a-InGaZnO4 (cooling rate 270 K/ps), In atom (with a share of the trapped electrons; neighbours O at 2.16, 2.22, 2.23 and 2.34 Å; nearest metal Zn at 2.61 Å; 1.88 Å from the defect) at an O vacancy holding one H (charge -1; as H on metal; the missing O was bonded to 2 In and 1 Ga; nearest metals Zn at 1.5 Å, In at 1.9 Å, Zn at 2.1 Å, Zn at 2.6 Å and Ga at 3.0 Å) by LAK ΔSCF on r2SCAN geometries (remark: not checked against measurements; a learned potential made the glass; metals trap two of the electrons, and in HSE06 such forms are almost never as stable as charge +1; includes a lasting rearrangement of the glass; without the cell's charged background, about 0.2 eV higher per unit of positive charge) => core-electron binding energy shift ΔCEBE of In 3d from the In mean in the defect-free film -0.10 eV